Calculated properties

r2SCAN+rVV10 predicts that As3SbTh3 in R3c, rhombohedral has a net magnetic moment μ of 0.00 Bohr magnetons per atom. r2SCAN predicts that CuHfO3 in P63/mmc has a cell volume per atom of 13.0 Å³ per atom. r2SCAN+U gives Mn2MoO6 in P2/c, monoclinic a cell volume per atom of 11.4 Å³ per atom. r2SCAN gives zinc-blende indium arsenide in F-43m, cubic a density of 5.53 g cm⁻³ and an energy above the convex hull of competing phases of -308 meV atom⁻¹. As measured, it has a density of 5.66 g/cm³ (sphalerite). r2SCAN+U gives MgMn6O12 in Cc, monoclinic a cell volume per atom of 10.4 Å³ per atom. r2SCAN predicts that IrRuSn6 in P-1, triclinic has a formation energy per atom of -0.14 eV per atom. r2SCAN+U predicts that CuF6Ni in P-1, triclinic has a formation energy per atom of -1.74 eV per atom. PBEsol+DMFT at 600 K with a fixed double counting predicts that FePd6 in C2/m has a magnetic-ion share of the DMFT DOS at the gap edge where that share is smaller (0 if gapless or if a wide band sets the gap) of 0.00 %. r2SCAN+rVV10 predicts that Br4KTl in Pnma, orthorhombic has a density of 4.21 g cm⁻³, an energy above the convex hull of competing phases of 31 meV atom⁻¹ and a cohesive energy E_c of 2.57 eV per atom. r2SCAN+rVV10 gives B2O2S in Cm, monoclinic a cell volume per atom of 14.9 Å³ per atom. r2SCAN+U gives HgMg2Ni3O6 in R-3m, rhombohedral a bulk modulus of 169 GPa. PBEsol+DMFT at 600 K with a fixed double counting gives Fe5Ga2Al in I4/mmm a magnetic-ion share of the DMFT DOS at the gap edge where that share is smaller (0 if gapless or if a wide band sets the gap) of 0.00 % and a DMFT lasting moment m averaged over the Fe sites of 1.52 μ_B. r2SCAN with independent particles and HSE06's gap, at long wavelengths predicts that BeC2CaO6 in C2221, orthorhombic (gap: HSE06, wavelength: 589, thickness: 500) has a static refractive index in the independent-particle approximation of 1.52 and a long-wavelength birefringence in the independent-particle approximation of 0.080. r2SCAN gives Ge6Ni in P-3m1, trigonal (spin polarization neglected) a formation energy per atom of -0.04 eV per atom. r2SCAN+U gives Cu2FeLu3O7 in P3m1, trigonal a spin-spiral energy gain over the lowest collinear state of 10.3 meV per magnetic atom, a spin-spiral twist rate q of 703 ° per nm, a modulation period of the spiral spin structure of 5 angstrom and a spin-spiral turn angle between the closest neighbors that turn, measured from collinear alignment of 60 °. r2SCAN predicts that AuRuTa2 in P4/mmm, tetragonal has a cell volume per atom of 16.7 Å³ per atom. r2SCAN gives GaKMn4Se2 in P4/mmm, tetragonal a density of 4.62 g cm⁻³, an energy above the convex hull of competing phases of 84 meV atom⁻¹ and a cohesive energy E_c of 3.37 eV per atom. r2SCAN gives the (210) A15 Nb3Te surface a specific surface energy of 1.90 J/m^2. r2SCAN predicts that C2STi5 in P21/c, monoclinic has a formation energy per atom of -0.95 eV per atom. r2SCAN+rVV10 gives InSnTe in R-3m, rhombohedral a formation energy per atom of -0.28 eV per atom. r2SCAN predicts that Ti2Pd2In in P4/mbm has a shear modulus G of 41 GPa and a modulus of elasticity in tension of 114 GPa. r2SCAN predicts that Co4Fe9 in I4/m, tetragonal has a formation energy per atom of -0.15 eV per atom. r2SCAN predicts that CoHfN3Y in C2/m, monoclinic (remark: the magnetic order is undecided) has a net magnetic moment μ of 0.18 Bohr magnetons per atom. r2SCAN predicts that CuO5Sr4 in Pmmn, orthorhombic has a max. atomic moment of 0.47 μ_B, a magnetisation μ_0M of 0.00 T and an energy of the lowest non-ferromagnetic order relative to the ferromagnetic state of -80 meV per magnetic atom. r2SCAN predicts that Ca6Mn7NaTe14 in R-3, rhombohedral has a density of 5.08 g cm⁻³, an energy above the convex hull of competing phases of 87 meV atom⁻¹, a cohesive energy E_c of 3.53 eV per atom and a Fermi-level density of states of 0.24 per eV per atom. r2SCAN+U+rVV10 predicts that Bi2NiO5 in P-1 has a net magnetic moment μ of 0.00 Bohr magnetons per atom. r2SCAN gives FeSiW in Cmcm, orthorhombic a density of 12.06 g cm⁻³, a cohesive energy E_c of 6.03 eV per atom and a Fermi-level density of states of 0.437 per eV per atom. r2SCAN gives Co4Rh5Pt in Amm2 a cell volume per atom of 13.1 Å³ per atom. r2SCAN+U gives Ni3O4Zn in P-3m1, trigonal a formation energy per atom of -1.32 eV per atom. r2SCAN gives BaCo2N3Nb in Cc, monoclinic a max. atomic moment of 1.74 μ_B, a magnetisation μ_0M of 0.00 T and an energy of the lowest non-ferromagnetic order relative to the ferromagnetic state of -27 meV per magnetic atom. r2SCAN+U gives InTiIrO5 in P212121 a net magnetic moment μ of 0.00 Bohr magnetons per atom. r2SCAN predicts that the (101) ε1-copper germanide surface has a work function φ of 4.56 eV. Measurements on Cu3Ge (ε1, orthorhombic, Pmmn) find a work function of 4.47 eV (film, epitaxial on c-plane sapphire, average, calibrated against HOPG, KPFM).